RPBE on r2SCAN geometries run on W on Ir's site in amorphous Ir45Ta55, mean over sites (remark: not checked against measurements; a learned potential made the glass; only 2 sites gave a value) finished: site-substitution energy against elemental bulk W and Ir = 1.29 eV
ωB97X-D3(BJ) run on gaseous Mo(PhEt)(CO)3, name: tricarbonyl(ethylbenzene)molybdenum finished: smallest molybdenum–carbon internuclear separation (central atom to ligand) = 1.983 Å, longest centre–ligand distance r_max(Mo–C) = 2.341 Å, ∠C–Mo–C = 88 degrees, smallest C-Mo-PhEt angle = 126 degrees, largest C-Mo-PhEt angle = 127 degrees
rev-vdW-DF2 run on reaction Co(cyclo[CCHCHCHCH])(Cp)* → Co(Cp)* + cyclo[CCHCHCHCH]* on Al/Co-terminated CoAl(110) (remark: this method puts whole depositions too far uphill) finished: reaction energy with each species adsorbed separately = 0.49 eV
rev-vdW-DF2 run on a single Pt adatom on bare θ-TaN(0001), ending in Ta (remark: the same calculation in r2SCAN+rVV10 missed its lab check on metal adatoms) finished: E_ads (vs. isolated atom, negative = bound) = -7.364 eV
transition-state theory on optB88-vdW//r2SCAN+rVV10 run on clean TiN(100) surface, reaction HexSH → C6H13S* + H* (by S-H scission, on the surface's metal atoms; HexSH = hexanethiol), 1.16 nm² surface unit cell, gas-phase pressure of 10 Pa (remark: r2SCAN+rVV10 missed its lab check on sticking probabilities; a structure isn't fully relaxed; assumes that the H is carried off; crowded by its periodic images; with estimated vibrations) finished: log10 of net reaction events per site per second at 150 °C, disregarding competing reactions = 4.4, log10 of net reaction events per site per second at 250 °C, disregarding competing reactions = 4.3, log10 of net reaction events per site per second at 350 °C, disregarding competing reactions = 4.1, log10 of net reaction events per site per second at 450 °C, disregarding competing reactions = 3.5
r2SCAN meta-GGA run on a-InGaZnO₄ (cooling rate 270 K/ps), O atom (bonded to 1 In, 1 Ga and 1 Zn; 1.53 Å from the defect) at interstitial H (charge +1; as a hydroxyl; nearest metals In at 2.4 Å, In at 2.6 Å, Zn at 2.8 Å, Zn at 2.8 Å and Ga at 2.8 Å) (remark: such values missed their lab check; a learned potential made the glass) finished: NQCC C_Q for ¹⁷O = 2.00 MHz, quadrupolar asymmetry = 0.47
transition-state theory on rev-vdW-DF2//r2SCAN+rVV10 run on bare Ru(0001), reaction HfCp(NMe2)3 → C11H22HfN3* + H* (by C-H scission; HfCp(NMe2)3 = (cyclopentadienyl)tris(dimethylamido)hafnium) at a full inhibitor layer of 3-hexyne (bound by hexyne → C6H9* + ½ H2; 3.2 per nm²), 1.57 nm² cell, gas at 10 Pa (remark: not checked against measurements; with estimated vibrations) finished: Arrhenius activation energy at 250 °C, relative to the adsorbed state = 1.77 eV, log10 of the surface reaction rate constant relative to the adsorbed state, k in s⁻¹, T = 250 °C = -8.7, log10 of the reaction probability at 250 °C = -21.9
TASK run on a Zn vacancy near the interface of amorphous Al2O3 on amorphous InGaZn4O7, 2.4 Å into the amorphous InGaZn4O7 from interface 1 (remark: one site in one model; shallow levels aren't counted; includes a wider rearrangement of the stack) finished: stable charge state q for any EF in the a-InGaZn₄O₇ gap = -2 e
HSE06 on r2SCAN+rVV10 geometries run on antipolar orthorhombic (Pbca) ZrO2 with uncompensated vacancies on 4.69% of the O sites, stress-free, Zr32O61 cell (remark: not checked against measurements) finished: calculated band gap Eg (counting any defect levels) = 1.88 eV
LAK on r2SCAN geometries run on amorphous GaZnO_x (Ga/Zn = 1/1), Ga atom (neighbours O at 1.82, 1.82 and 1.87 Å; nearest metal Zn at 2.71 Å; 1.87 Å from the defect) at an O vacancy (charge +1; the missing O was bonded to 2 Ga and 1 Zn; nearest metals Ga at 1.9 Å, Zn at 2.2 Å, Ga at 2.9 Å, Ga at 3.0 Å and Ga at 3.6 Å) (remark: a learned potential made the glass; this form is never the stable one in HSE06) finished: site-projected s spin magnetisation (PAW sphere) = 0.039 electrons, p-electron spin moment of the atom within its PAW sphere = 0.071 electrons, net spin of d character in the atom's projector augmented-wave sphere = 0.014 electrons
rev-vdW-DF2//r2SCAN+rVV10 run on Ag(100) + 18.1 Cl/nm² (adsorbed on the bare surface), removal of one surface atom as AgCl(g), cell area 1.33 nm² (remark: not checked against measurements; a rebuilt layer, which a real surface needn't reach; an upper bound) finished: E_rem, lowest value among the sites found, any ligands sourced from the surface = 2.52 eV
ωB97M-V//ωB97X-D3(BJ) run on gaseous Ru(acac)2, name: bis(acetylacetonato)ruthenium finished: Ru 4d weight in the excess-electron MO of the relaxed anion = 81 %, Ru 5s weight in the excess-electron MO of the relaxed anion = 16 %, RMS orbital radius of the additional electron in the relaxed negative ion = 1.3 Å
ωB97M-V//ωB97X-D3(BJ) run on gas-phase dissociation AlMe3(SMe2)⁺ → AlMe2(SMe2)⁺ + CH3 (remark: not checked against measurements) finished: dissociation energy at 0 K = 0.53 eV
r2SCAN meta-GGA run on H at an interstitial site in amorphous In-Ga-Zn oxide (In:Ga:Zn = 4:2:3 at. ratio), -1 charge, hydroxyl H on an O linked to Zn at 1.99 Å and In at 2.24, 2.44 Å, next O at 2.35 Å from H (remark: a learned potential made the glass; this method's wavenumbers just missed their lab check) finished: O-H stretching vibration wavenumber without anharmonic correction = 3611 cm⁻¹, O-H bond length = 0.973 Å, H Bader charge = 0.57 e
RPBE on rescaled PBEsol geometries run on Mo (space group Im-3m), step along [010] on the (100) surface, unreconstructed, one layer high, from the vicinal (301) surface with terraces 4.7 Å wide (remark: the same calculation in r2SCAN+rVV10 missed its lab check; not converged with the slab's thickness or the k-mesh) finished: E_step per period along the step = 56 meV, E_step per unit length = 17.5 meV/Å
HSE06 on r2SCAN+rVV10 geometries run on layered hexagonal (held flat) ZnO with Ca on 8.33% of the cation sites, stress-free, one quasi-random Zn44Ca4O48 cell (remark: not checked against measurements) finished: VBM position with the wurtzite VBM as zero, anion-aligned = 0.01 eV, conduction band minimum relative to that of the wurtzite phase, anion-aligned = 0.05 eV
RPBE ΔSCF on r2SCAN+rVV10 geometries run on bare W(110), surface W atom (bonded to 10 W, and to Cl of the adsorbate; level with the adsorbate-free surface's top heavy atom; one of 2 alike) beside reacted SiHCl3 (split into Cl2HSi (on W) and Cl (on W)), coverage 0.88 per nm² (remark: its lab check passed, but had no case like this; other products may be lower) finished: W 4f7/2 core-level binding energy (CLBE, Fermi-level reference, aligned to one measured peak) = 31.21 eV, W 4f7/2 chemical shift referenced to the substrate's own W 4f7/2 line = -0.18 eV
GGA-PBEsol run on CPbZr₂ MAX phase, geometry optimized at the r²SCAN level finished: areal ballistic conductance for transport normal to the (0001) plane = 0.277 ×10¹⁵ S/m², areal ballistic conductance for transport normal to the (101̄0) plane = 0.610 ×10¹⁵ S/m², areal ballistic conductance for transport normal to the (112̄0) plane = 0.606 ×10¹⁵ S/m², areal ballistic conductance for transport normal to the (101̄1) plane = 0.605 ×10¹⁵ S/m²
PBE0-D3(BJ) run on gas-phase reaction SiF2(OH)2 → SiF(OH)2 + F finished: R(Si-F_LG) in the reactant, LG = leaving group = 1.582 Å, sum of Wiberg-Mayer bond orders to the leaving ligand = 0.66, relaxed bond stiffness (inverse compliance) of the bond being cleaved = 554 N/m, q_Bader(LG), reactant (LG = leaving group) = -0.86 e, electronic dissociation energy to unrelaxed fragments = 667 kJ mol⁻¹
optB88-vdW//rev-vdW-DF2 run on decomposition CH₃NHCH₂* → CH₃NHCH* + H* over Ni-terminated δ-Ni₂Si(100), indexed with b < a < c (remark: the same calculation in rev-vdW-DF2 missed its lab check) finished: activation energy from the adsorbed reactant = 0.84 eV
r2SCAN ΔSCF on r2SCAN+rVV10 geometries run on pristine C54 TiSi₂(001), surface Ti atom (bonded to H and 8 Si, and to Ge of the adsorbate; level with the adsorbate-free surface's top heavy atom) beside reacted GeH4 (split into GeH3 (on Si and Ti) and H (on Si and Ti)), at a coverage of 0.64/nm² (remark: its lab check passed, but had no case like this; the thin slab distorts; the surface is metastable, as it has a lower form; its calibration, in a metal, may not carry over; other products may be lower) finished: Ti 2p3/2 core-level binding energy (CLBE, Fermi-level reference, aligned to one measured peak) = 453.72 eV
r2SCAN+rVV10 run on a-SiO₂ (4.1 OH/nm²), H2O adsorbed on a full inhibitor layer of pivalic acid (bound by tBuCOOH + OH* → C5H9O2* + H2O; 2.8 per nm²), supercell area of 1.45 nm² (remark: one patch of a glass that a learned potential made; the slab has a lower form) finished: minimum interatomic distance between H of the adsorbed molecule and O of the substrate surface = 1.99 Å, net Bader charge on the adsorbed molecule = 0.00 e
scalar-relativistic PBE0 run on two-atom system of uncharged Ni and Sr in free space, lowest state found, referenced to the free atoms (remark: not checked against measurements) finished: energy relative to the separated atoms at R = 2 Å = -0.338 eV
PBEsol ΔSCF on r2SCAN+rVV10 geometries run on clean RuAl(110) surface, O atom (in CO; bonded to C; one of 2 alike) of reacted W(CO)6 (split into C4O4W (on Al and Ru) and 2 × CO (on Ru)), at a coverage of 1.00/nm² (remark: its lab check passed, but had no case like this; other products may be lower) finished: O 1s core-level binding energy (CLBE, Fermi-level reference, aligned to one measured peak) = 531.75 eV